Calculated properties

Compound & Symmetry & Case & Method & Remark & Result \\
\hline
cesium silver titanium sulfide (Cs2Ag2TiS4) & No. 132 & - & DFT-LDA & - & hole effective mass (harmonic mean over directions) 0.540 m_e \\
rubidium hydride (RbH) & No. 225 & lattice parameters set to KH values & GGA-PBEsol & - & hole effective mass (harmonic mean over directions) 0.643 m_e \\
HfP2S6 & No. 43 & (001) biaxial strain, ε_∥ = +1%, ε_⊥ = 0 & r²SCAN & - & hole effective mass (harmonic mean over directions) 1.663 m_e; strain-induced change in total energy 0.255 meV/atom; ⟨σ_∥⟩ (tension positive) 0.243 GPa \\
elpasolite Cs2NaBiF6 & - & - & GGA-PBEsol & - & hole effective mass (harmonic mean over directions) 5.336 m_e \\
Pb2HfTiO6 & P4/mmm & - & GGA-PBE & doubtful & hole effective mass (harmonic mean over directions) 0.463 m_e \\
CdBe4S5 & R3m & - & GGA-PBEsol & - & hole effective mass (harmonic mean over directions) 0.717 m_e \\
Ga3Al2P4As & No. 8 & +2% [001] uniaxial strain & DFT-LDA & - & hole effective mass (harmonic mean over directions) 0.233 m_e \\
lanthanum yttrium oxide (La4Y2O9) & No. 12 & - & GGA-PBE & - & hole effective mass (harmonic mean over directions) 1.663 m_e \\
yttrium lutetium aluminum oxide (YLuAl2O6) & No. 164 & +1% isotropic strain within the (10-10) plane & GGA-PBEsol & - & hole effective mass (harmonic mean over directions) 1.229 m_e; strain-induced change in total energy 1.908 meV/atom; ⟨σ_∥⟩ (tension positive) 2.860 GPa \\
Al3P2As & No. 8 & - & GGA-PBEsol & - & hole effective mass (harmonic mean over directions) 0.411 m_e \\
calomel (HgCl) & - & - & DFT-LDA & - & hole effective mass (harmonic mean over directions) 0.677 m_e \\
ordered Ge0.5Si2.5N4 & No. 6 & +3% isotropic strain within the (001) plane & PBE+D3(BJ) & - & hole effective mass (harmonic mean over directions) 1.015 m_e \\
ordered Cd0.5Mg0.5O & No. 166 & - & r²SCAN & doubtful & hole effective mass (harmonic mean over directions) 1.278 m_e \\
ScAl2BN4 & No. 38 & - & PBE+D3(BJ) & doubtful: the gap is so narrow that the bands may be inverted & hole effective mass (harmonic mean over directions) 2.330 m_e \\
chalcopyrite LiInS2 & - & - & GGA-PBEsol & - & hole effective mass (harmonic mean over directions) 0.562 m_e \\
indium chromium oxide (InCrO3) & No. 161 & - & GGA-PBE & doubtful & hole effective mass (harmonic mean over directions) 3.523 m_e \\